DFT results

formula; system; method; remark; saddle-point energy with respect to the gaseous reactant [eV]
the reaction HCOOH* → HCOO* + H* on Ru(10-15) precovered with 1.2 dmbd per nm²; 1.69 nm² cell, dmbd: 2,3-dimethylbutadiene; rev-vdW-DF2; "this method missed its lab check on clean surfaces' barriers; any barrier to entering the layer is left out"; -0.87
(CH3)3CNH2(a) → CH3C(CH2)(CH3)NH2(a) + H(a) on the Mo(110) surface with a preadsorbed bromine density of 5.3 atoms/nm²; 1.12 nm² of surface per periodic cell; r²SCAN+rVV10//rev-vdW-DF2; "the same calculation in rev-vdW-DF2 missed its lab check on clean surfaces' barriers; the layer rearranges into a higher form than its reference, and a lower one may exist; any barrier to entering the layer is left out"; -0.26
fragmentation of surface-bound Al(C2H5)3 into Al(C2H5)2 and C2H5 adsorbates on Al-terminated Al3Ta(110) after preadsorption of 5.7 × 10¹⁴ Br atoms/cm²; 1.4 nm² of surface per periodic cell; r²SCAN+rVV10//rev-vdW-DF2; "the same calculation in rev-vdW-DF2 missed its lab check on clean surfaces' barriers; the barrier may be far too high, as the path may not begin at the reactant's lowest pose; the layer rearranges into a higher form than its reference, and a lower one may exist; any barrier to entering the layer is left out; only an estimate, as no saddle converged"; -0.77
H elimination from adsorbed RuH2(PF3)4 to adsorbed RuH(PF3)4 on Al-terminated RuAl(100) already carrying 13.6 H/nm²; 1.61 nm² of surface per periodic cell; RPBE//rev-vdW-DF2; "any barrier to entering the layer is left out; only an estimate, as no saddle converged"; 0.13